Within r²SCAN, Cu2HfSSe2 [C2/m, #12] (+2.4% [010] uniaxial strain) is found to have a total energy per atom referenced to zero strain of 3.335 meV/atom and a uniaxial stress (+ tensile, − compressive) of 2.283 GPa.